Simulation summary

A palladium dopant on a gallium site in cubic GaAs (spin state with total moment 2 μB for defect charge -1 and 1 μB for defect charge -2) was studied in DD-r2SCAN (remark: the spin is unsure; from an extrapolated curve; such barriers missed their lab check, and real ones can be far lower), where its ΔEb for electron capture, q = -1 (classical, from potential energy curves along the configuration coordinate) equals 0.01 eV and its classical hole trapping barrier from configuration-coordinate potential energy curves, defect charge -2 before capture equals 1.54 eV.
Within DD-r2SCAN, a defect pair of a nitrogen monovacancy and an oxygen dopant on a nitrogen site in β-Si3N4 in #176 (at N sites with 3 Si neighbors (average 1.73 Å) and 3 Si neighbors (average 1.74 Å), spin moment 1 μB in the +1 charge state and 0 μB in the 0 charge state) (remark: one charge is never the lowest (negative U); such barriers missed their lab check, and real ones can be far lower) is found to have a classical hole trapping barrier from configuration-coordinate potential energy curves, defect charge 0 before capture of 0.48 eV and a Marcus barrier for valence-band hole capture by the 0 charge state of 0.31 eV.
A defect pair of a phosphorus dopant on a silicon site and a boron dopant on a silicon site in alpha-quartz SiO2 (total magnetic moment 0 μB for q = 0 and 1 μB for q = -1, metastable configuration at q = 0) was studied in HISS (remark: one charge is never the lowest (negative U); from an extrapolated curve; such barriers missed their lab check, and real ones can be far lower), where its ΔEb for electron capture, q = 0 (classical, from potential energy curves along the configuration coordinate) equals 0.88 eV, its Marcus activation energy for electron capture by the defect in charge state 0 equals 0.79 eV and its Marcus barrier for valence-band hole capture by the -1 charge state equals 1.06 eV.
A defect pair of a carbon monovacancy and a boron dopant on a carbon site in 4H-SiC (kk configuration on C sites, total magnetic moment 1 μ_B for q = 0 and 0 μ_B for q = -1) was studied in DD-r2SCAN (remark: a lower electronic state was found; from an extrapolated curve; such barriers missed their lab check, and real ones can be far lower), where its classical hole trapping barrier from configuration-coordinate potential energy curves, defect charge -1 before capture equals 1.37 eV.
A nitrogen dopant on an oxygen site in monoclinic ZrO2 (on O bonded to 3 Zr at 2.09 Å on average, magnetization 0 μB per cell at charge +3 and 1 μB per cell at charge +2, not the lowest-energy form at charge +3) was studied in DD-r2SCAN (remark: one charge is never the lowest (negative U); a lower electronic state was found; from an extrapolated curve; such barriers missed their lab check, and real ones can be far lower), where its ΔEb for electron capture, q = +3 (classical, from potential energy curves along the configuration coordinate) equals 2.40 eV.
A vanadium dopant on a titanium site in anatase (TiO2) (spin state with total moment 0 μB for defect charge +1 and 1 μB for defect charge 0) was studied in DD-r2SCAN (remark: the carrier changes its orbital on the way; the host also self-traps holes; such barriers missed their lab check, and real ones can be far lower), where its classical hole trapping barrier from configuration-coordinate potential energy curves, defect charge 0 before capture equals 0.76 eV and its Marcus barrier for valence-band hole capture by the 0 charge state equals 0.34 eV.
A carbon dopant on an oxygen site in HfZrO4 in #7 (on the O sublattice with 2 Hf and 2 Zr neighbours, average bond length 2.19 Å, total magnetization 1 μB for q = -1 and 0 μB for q = -2) was studied in HISS (remark: one charge is never the lowest (negative U); such barriers missed their lab check, and real ones can be far lower), where its ΔEb for electron capture, q = -1 (classical, from potential energy curves along the configuration coordinate) equals 0.72 eV and its Marcus activation energy for electron capture by the defect in charge state -1 equals 0.70 eV.
Within r2SCAN, a defect pair of a nitrogen monovacancy and a calcium dopant on an aluminum site in wurtzite AlN in #186 (spin state with total moment 1 μB for defect charge -1 and 0 μB for defect charge -2) (remark: a lower electronic state was found; such barriers missed their lab check, and real ones can be far lower) is found to have a ΔEb for electron capture, q = -1 (classical, from potential energy curves along the configuration coordinate) of 0.09 eV and a Marcus activation energy for electron capture by the defect in charge state -1 of 0.09 eV.
Within HISS, C on O's site next to a vacancy of O in monoclinic HfO2 in P21/c (on the O site with 3 Hf neighbours at a mean 2.08 Å and the O site with 3 Hf neighbours at a mean 2.08 Å, net spin 1 μB at charge +3 and 0 μB at charge +2, in a metastable form at charge +2) (remark: it has rearranged away from the named sites; one charge is never the lowest (negative U); such barriers missed their lab check, and real ones can be far lower) is found to have a ΔEb for electron capture, q = +3 (classical, from potential energy curves along the configuration coordinate) of 1.31 eV and a Marcus activation energy for electron capture by the defect in charge state +3 of 0.60 eV.
A tantalum dopant on a gallium site in beta-Ga2O3 (Ga site with 6 O ligands, mean bond length 2.00 Å, net spin moment 0 μB when the charge is +2 and 1 μB when it is +1) was studied in HSE06 (remark: from an extrapolated curve; such barriers missed their lab check, and real ones can be far lower), where its ΔEb for electron capture, q = +2 (classical, from potential energy curves along the configuration coordinate) equals 0.12 eV and its Marcus activation energy for electron capture by the defect in charge state +2 equals 0.12 eV.
A defect pair of a carbon substitutional and a bismuth substitutional in diamond cubic Si (spin state with total moment 1 μB for defect charge 0 and 0 μB for defect charge -1) was studied in HISS (remark: such barriers missed their lab check, and real ones can be far lower), where its ΔEb for electron capture, q = 0 (classical, from potential energy curves along the configuration coordinate) equals 0.00 eV, its Marcus activation energy for electron capture by the defect in charge state 0 equals 0.00 eV and its Marcus barrier for valence-band hole capture by the -1 charge state equals 2.08 eV.
Within HISS, Zn on Ga's site next to a vacancy of Ga in wurtzite GaN in P63mc (net spin 1 μB at charge +1 and 0 μB at charge 0) (remark: the same atoms are lower as another defect; from an extrapolated curve; such barriers missed their lab check, and real ones can be far lower) is found to have a classical hole trapping barrier from configuration-coordinate potential energy curves, defect charge 0 before capture of 0.27 eV.